Computed values

SnSi3 (space group P-6m2), +0.5% uniaxial strain along [0001]; GGA-PBEsol; V/N 23.3 Å³ per atom